Crystal	Symmetry	Case	Theory	Lowest ω_opt(Γ) (< 0 if imaginary) [cm⁻¹]
SrAuIn2Ge	I4mm	+1% uniaxial strain along [110], other dimensions held	GGA-PBEsol	51.56